DFT results

An O atom (bonded to 4 Zn at 1.94 to 2.25 Å) in a-In-Zn-O (cation ratio In:Zn = 1:2) (defect-free, quenched sample 4) was studied in DFT-r2SCAN (remark: such values missed their lab check; a learned potential made the glass), where its C_Q(¹⁷O) equals 2.37 MHz and its electric-field-gradient (EFG) asymmetry η equals 0.65.

An O atom (bonded to 3 In; 1.97 Å from the defect) at interstitial H (charge -1; as a hydroxyl; nearest metals Ga at 2.4 Å, Ga at 2.4 Å, In at 3.0 Å, In at 3.0 Å and Zn at 3.3 Å) in a-In–Ga–Zn–O with cation ratio In:Ga:Zn = 3:1:1 was studied in LAK on r2SCAN geometries (remark: such values missed their lab check; a learned potential made the glass; metals trap two of the electrons, and in HSE06 such forms are almost never as stable as charge +1; includes a lasting rearrangement of the glass), where its C_Q(¹⁷O) equals 3.87 MHz.

An O atom (bonded to 2 In and 1 Ga; to 3 In and 1 Ga without the defect; 3.04 Å from the defect) at an O vacancy holding one H (charge -1; as H on metal; the missing O was bonded to 2 In and 1 Ga; nearest metals Ga at 1.7 Å, In at 1.8 Å, In at 2.2 Å, Ga at 3.1 Å and Ga at 3.4 Å) in a-In–Ga–Zn–O with cation ratio In:Ga:Zn = 3:2:1 was studied in LAK on r2SCAN geometries (remark: such values missed their lab check; a learned potential made the glass; it may ionize in a larger cell; metals trap two of the electrons, and in HSE06 such forms are almost never as stable as charge +1), where its C_Q(¹⁷O) equals 3.99 MHz.

An O atom (bonded to 2 In and 2 Zn; 3.39 Å from the defect) at an O vacancy with one H 2.5 Å away (charge -1; as H on metal; the missing O was bonded to 3 In and 1 Zn; the metals nearest to the vacant site are In at 1.6 Å, In at 1.8 Å, Zn at 2.7 Å, In at 2.7 Å and In at 3.3 Å) in a-In–Ga–Zn–O with cation ratio In:Ga:Zn = 5:1:3 was studied in LAK on r2SCAN geometries (remark: such values missed their lab check; a learned potential made the glass; metals trap two of the electrons, and in HSE06 such forms are almost never as stable as charge +1), where its C_Q(¹⁷O) equals -1.74 MHz.

An O atom (bonded to 3 In and 1 Zn; 2.90 Å from the defect) at interstitial H (charge -1; as a hydroxyl; nearest metals Zn at 2.3 Å, Zn at 2.6 Å, In at 2.7 Å, In at 2.9 Å and In at 2.9 Å) in a-In–Ga–Zn–O with cation ratio In:Ga:Zn = 5:1:6 was studied in LAK on r2SCAN geometries (remark: such values missed their lab check; a learned potential made the glass; it may ionize in a larger cell; metals trap two of the electrons, and in HSE06 such forms are almost never as stable as charge +1; includes a lasting rearrangement of the glass), where its C_Q(¹⁷O) equals 3.18 MHz.

An O atom (bonded to 1 In and 2 Ga; 3.24 Å from the defect) at an O vacancy (charge 0; the missing O was bonded to 1 In and 2 Ga; nearest metals Ga at 1.5 Å, In at 1.9 Å, Ga at 2.4 Å, In at 3.2 Å and Ga at 3.6 Å) in a-In-Ga-O (cation ratio In:Ga = 1:2) was studied in DFT-r2SCAN (remark: such values missed their lab check; a learned potential made the glass), where its C_Q(¹⁷O) equals 5.01 MHz and its electric-field-gradient (EFG) asymmetry η equals 0.57.

An O atom (bonded to 3 Ga; to 2 Ga and 1 Zn without the defect; 3.67 Å from the defect) at an O vacancy holding one H (charge -1; as H on metal; the missing O was bonded to 2 Ga and 2 Zn; nearest metals Ga at 1.8 Å, Zn at 2.1 Å, Zn at 2.1 Å, Ga at 2.4 Å and Ga at 3.3 Å) in a-Ga-Zn-O (cation ratio Ga:Zn = 2:1) was studied in DFT-r2SCAN (remark: such values missed their lab check; a learned potential made the glass; metals trap two of the electrons; includes a lasting rearrangement of the glass), where its C_Q(¹⁷O) equals -3.52 MHz and its electric-field-gradient (EFG) asymmetry η equals 0.76.

An O atom (bonded to 3 Ga; 2.92 Å from the defect) at an O vacancy holding one H (charge -1; as H on metal; the missing O was bonded to 3 Ga; nearest metals Ga at 1.8 Å, Ga at 1.8 Å, Ga at 2.6 Å, Ga at 3.4 Å and Ga at 3.5 Å) in a-In-Ga-O (cation ratio In:Ga = 1:5) was studied in LAK on r2SCAN geometries (remark: such values missed their lab check; a learned potential made the glass; metals trap two of the electrons, and in HSE06 such forms are almost never as stable as charge +1; includes a lasting rearrangement of the glass), where its C_Q(¹⁷O) equals 5.48 MHz.

Within DFT-r2SCAN, an O atom (bonded to 3 In and 1 Zn; 3.27 Å from the defect) at interstitial H (charge -1; as a hydroxyl; nearest metals Zn at 2.6 Å, Zn at 2.6 Å, In at 2.6 Å, In at 2.8 Å and In at 2.8 Å) in amorphous In-Ga-Zn oxide (In:Ga:Zn = 2:1:3) (remark: such values missed their lab check; a learned potential made the glass; it may ionize in a larger cell; metals trap two of the electrons, and in HSE06 such forms are almost never as stable as charge +1; includes a lasting rearrangement of the glass) is found to have a C_Q(¹⁷O) of 3.13 MHz and an electric-field-gradient (EFG) asymmetry η of 0.44.

An O atom (bonded to 1 In and 2 Ga; 3.75 Å from the defect) at interstitial H (charge +1; as a hydroxyl; nearest metals Zn at 2.4 Å, Zn at 2.4 Å, Zn at 2.6 Å, Ga at 2.8 Å and Zn at 2.8 Å) in a-In–Ga–Zn–O with cation ratio In:Ga:Zn = 1:3:6 was studied in LAK on r2SCAN geometries (remark: such values missed their lab check; a learned potential made the glass; includes a lasting rearrangement of the glass), where its C_Q(¹⁷O) equals 4.70 MHz.

An O atom (bonded to 4 In at 2.14 to 2.27 Å) in a-In-Ga-O (cation ratio In:Ga = 3:1) (defect-free, quenched sample 6) was studied in HSE06 on r2SCAN geometries (remark: such values missed their lab check; a learned potential made the glass), where its C_Q(¹⁷O) equals -2.07 MHz.

An O atom (bonded to 2 Ga and 2 Zn; 2.51 Å from the defect) at an O vacancy (charge 0; the missing O was bonded to 1 In, 2 Ga and 1 Zn; nearest metals In at 1.6 Å, Ga at 2.0 Å, Zn at 2.1 Å, Ga at 2.2 Å and Zn at 3.6 Å) in a-In–Ga–Zn–O with cation ratio In:Ga:Zn = 1:3:2 was studied in DFT-r2SCAN (remark: such values missed their lab check; a learned potential made the glass), where its C_Q(¹⁷O) equals 1.75 MHz and its electric-field-gradient (EFG) asymmetry η equals 0.85.

An O atom (bonded to 2 In and 1 Ga at 1.91 to 2.17 Å) in a-In–Ga–Zn–O with cation ratio In:Ga:Zn = 4:1:1 (defect-free, quenched sample 5) was studied in HSE06 on r2SCAN geometries (remark: such values missed their lab check; a learned potential made the glass), where its C_Q(¹⁷O) equals 3.29 MHz.

An O atom (bonded to 4 In; 3.12 Å from the defect) at interstitial H (charge +1; as a hydroxyl; nearest metals In at 2.5 Å, In at 2.6 Å, In at 2.7 Å, In at 2.8 Å and In at 3.0 Å) in amorphous In2O3 was studied in LAK on r2SCAN geometries (remark: such values missed their lab check; a learned potential made the glass), where its C_Q(¹⁷O) equals 1.66 MHz.

Within LAK on r2SCAN geometries, an O atom (bonded to 1 Ga and 2 Zn; 3.39 Å from the defect) at an O vacancy (charge 0; the missing O was bonded to 2 Ga and 1 Zn; nearest metals Ga at 1.5 Å, Ga at 1.7 Å, Ga at 3.5 Å, Ga at 3.6 Å and Zn at 3.6 Å) in a-Ga-Zn-O (cation ratio Ga:Zn = 1:1) (remark: such values missed their lab check; a learned potential made the glass; includes a lasting rearrangement of the glass) is found to have a C_Q(¹⁷O) of 4.19 MHz.

Within HSE06 on r2SCAN geometries, an O atom (bonded to 1 In, 2 Ga and 1 Zn; 2.65 Å from the defect) at an O vacancy with one H 2.3 Å away (charge -1; as H on metal; the missing O was bonded to 3 In and 1 Ga; the metals nearest to the vacant site are In at 1.9 Å, In at 1.9 Å, Ga at 2.1 Å, In at 2.6 Å and Ga at 3.6 Å) in amorphous form of InGaZnO₄ (remark: such values missed their lab check; a learned potential made the glass; it may ionize in a larger cell; metals trap two of the electrons, and in HSE06 such forms are almost never as stable as charge +1) is found to have a C_Q(¹⁷O) of 3.62 MHz.